DFT results

Rb4AuH3 in Pmmm by r2SCAN+rVV10 => mh* along a 0.92 m0, b-axis hole mass mh,b 1.4 m0, hole effective mass along c 2.2 m0
ZrP2Se7 in Fddd by r2SCAN+rVV10 => hole effective mass along c 0.89 m0, b-axis hole mass mh,b 1.7 m0, mh* along a 2.5 m0
C8H14N4S in P-1 by r2SCAN+rVV10 => hole effective mass at 15° from the a axis 2.7 m0, hole effective mass mh* at 2° from [010] 14 m0
cesium metagermanate in P21/c by r2SCAN => mh* (31° from a*) 32 m0
KCe2Ag3S6 in C2/m by r2SCAN+rVV10 => hole eff. mass (22° from c) 1.3 m0, b-axis hole mass mh,b 1.8 m0, effective mass of holes in a direction inclined at 3° to [101] 2.2 m0
Pb2MnPuO6 in C2/m by r2SCAN+U => effective hole mass along the ab-plane normal 8.5 m0, b-axis hole mass mh,b 11 m0, mh* along a 20 m0
Li2Ba2CeO5 in C2/m by r2SCAN => mh* (14° from a*) 1.5 m0, b-axis hole mass mh,b 3.0 m0, hole eff. mass (14° from c) 4.2 m0
C5H6MnN2O6 in P21/c by r2SCAN+U+rVV10 => hole eff. mass (15° from c) 8.1 m0, mh* (15° from a*) 11 m0